DFT results

We ran r²SCAN on triclinic YSn4Ta3O13 in P1, #1 and found that its D_calc is 6.95 g/cc, its energy relative to competing phases is 56 meV atom⁻¹ and its cohesive energy per atom is 6.25 eV per atom. We ran r²SCAN+rVV10 on triclinic TiGeMoS4 in P-1, #2 and found that its average volume per atom is 20.1 Å^3/atom.